First-principles data

1. TlTi5Se8 (space group C2/m, No. 12): PW91 density of states within about 0.4 eV of the Fermi energy 0.729 states/eV per atom